Simulation summary

| formula | space group | case | functional | result | observed |
|---|---|---|---|---|---|
| orthorhombic Ta3RhH | Ama2 | - | r2SCAN+rVV10 | crystal density 15.33 g cm⁻³; atomisation energy per atom 6.85 eV/atom; Fermi-level density of states 0.875 per eV per atom | - |
| monoclinic Ba2ZrTiS6 | P21/c | - | r2SCAN+rVV10 | crystal density 4.29 g cm⁻³; energy above the convex hull of competing phases 25 meV atom⁻¹; atomisation energy per atom 5.43 eV/atom | - |
| rhombohedral LiC8 | R3m | - | r2SCAN+rVV10 | crystal density 2.12 g cm⁻³; energy above the convex hull of competing phases 29 meV atom⁻¹; atomisation energy per atom 7.03 eV/atom; Fermi-level density of states 0.22 per eV per atom | - |
| tetragonal Zr3P | I-4 | - | r2SCAN | crystal density 6.37 g cm⁻³; energy above the convex hull of competing phases 27 meV atom⁻¹; atomisation energy per atom 6.03 eV/atom; Fermi-level density of states 0.57 per eV per atom | - |
| cubic LaIn3 | Pm-3m | - | r2SCAN | crystal density 7.41 g cm⁻³; atomisation energy per atom 3.37 eV/atom; Fermi-level density of states 0.58 per eV per atom | - |
| hexagonal TcBe2 | P-62m | - | r2SCAN | crystal density 6.56 g cm⁻³; energy above the convex hull of competing phases 146 meV atom⁻¹; atomisation energy per atom 4.89 eV/atom; Fermi-level density of states 0.58 per eV per atom | - |
| CsKF2 | Fm-3m | - | r2SCAN+rVV10 | crystal density 4.40 g cm⁻³; energy above the convex hull of competing phases 96 meV atom⁻¹; atomisation energy per atom 3.72 eV/atom | - |
| cubic Li2PtTe | F-43m | - | r2SCAN+rVV10 | crystal density 8.64 g cm⁻³; energy above the convex hull of competing phases 247 meV atom⁻¹; atomisation energy per atom 3.63 eV/atom; Fermi-level density of states 0.10 per eV per atom | - |
| Ti3B4C | R-3m | - | r2SCAN | crystal density 4.62 g cm⁻³; energy above the convex hull of competing phases 8 meV atom⁻¹; atomisation energy per atom 6.88 eV/atom; Fermi-level density of states 0.11 per eV per atom | - |
| Zr2Pd2GaBi | P-4m2 | - | r2SCAN | crystal density 8.87 g cm⁻³; energy above the convex hull of competing phases 5 meV atom⁻¹; atomisation energy per atom 4.81 eV/atom | - |
| ZrZn2Al | P4/mmm | - | r2SCAN | crystal density 6.26 g cm⁻³; energy above the convex hull of competing phases -1 meV atom⁻¹; atomisation energy per atom 3.49 eV/atom; Fermi-level density of states 0.30 per eV per atom | - |
| rhombohedral Li2BaCd2Ge2 | R-3m | - | r2SCAN | crystal density 5.41 g cm⁻³; energy above the convex hull of competing phases -25 meV atom⁻¹; atomisation energy per atom 2.63 eV/atom; Fermi-level density of states 0.25 per eV per atom | - |
| trigonal Lu6SbTe5 | P-3m1 | - | r2SCAN+rVV10 | crystal density 9.26 g cm⁻³; energy above the convex hull of competing phases 45 meV atom⁻¹; atomisation energy per atom 4.85 eV/atom; Fermi-level density of states 0.46 per eV per atom | - |
| orthorhombic AgReO4 | Pnma | - | r2SCAN+rVV10 | crystal density 6.82 g cm⁻³; energy above the convex hull of competing phases 33 meV atom⁻¹; atomisation energy per atom 5.15 eV/atom | AgReO4 (I41/a): density 7.05 g/cm³ (298 K) |
| cubic Cs2GeCl6 | Fm-3m | - | r2SCAN+rVV10 | crystal density 3.50 g cm⁻³; energy above the convex hull of competing phases -62 meV atom⁻¹; atomisation energy per atom 3.24 eV/atom | density 3.45 g/cm³ ((NH4)2PtCl6 type, single crystal) |
| tetragonal La2Y4PdAg2 | I4/mmm | nonmagnetic calculation | r2SCAN | crystal density 6.45 g cm⁻³; atomisation energy per atom 4.11 eV/atom; Fermi-level density of states 1.088 per eV per atom | - |
| cubic La4Ru3 | I-43d | - | r2SCAN | crystal density 8.19 g cm⁻³; energy above the convex hull of competing phases 153 meV atom⁻¹; atomisation energy per atom 5.07 eV/atom; Fermi-level density of states 0.23 per eV per atom | - |
| hexagonal Nb3S4 | P63/m | - | r2SCAN+rVV10 | crystal density 5.01 g cm⁻³; energy above the convex hull of competing phases -10 meV atom⁻¹; atomisation energy per atom 5.97 eV/atom; Fermi-level density of states 0.46 per eV per atom | - |
| Y2Au2Sn | P42/mnm | - | r2SCAN | crystal density 9.82 g cm⁻³; energy above the convex hull of competing phases 40 meV atom⁻¹; atomisation energy per atom 4.59 eV/atom; Fermi-level density of states 0.33 per eV per atom | - |
| triclinic Ba2SrNbO5(OH) | P1 | - | r2SCAN | crystal density 5.46 g cm⁻³; energy above the convex hull of competing phases 27 meV atom⁻¹; atomisation energy per atom 5.74 eV/atom | - |
| trigonal AgMgScCl6 | P312 | - | r2SCAN+rVV10 | crystal density 3.05 g cm⁻³; energy above the convex hull of competing phases 17 meV atom⁻¹; atomisation energy per atom 3.87 eV/atom | - |
| NaCaBO3 | P213 | - | r2SCAN | crystal density 2.33 g cm⁻³; atomisation energy per atom 5.69 eV/atom | - |
| CsTlO2 | R-3m | - | r2SCAN | crystal density 8.37 g cm⁻³; energy above the convex hull of competing phases 26 meV atom⁻¹; atomisation energy per atom 3.16 eV/atom | - |
| rhombohedral BiSn2Te4 | R-3m | - | PBEsol | crystal density 7.11 g cm⁻³; Fermi-level density of states 0.41 per eV per atom | - |